- Ru in P6_3/mmc, brittle cleavage on a (0001) plane containing an interstitial hydrogen layer, Γ_H = 7.9 nm⁻² (1 per 2 primitive 2D cells), cell charge q = 0, cleaved between atomic planes spaced by 2.13 Å: PBEsol on rescaled r2SCAN geometries (remark: not checked against measurements) relaxed W_sep (total for the two surfaces) 4.93 J/m²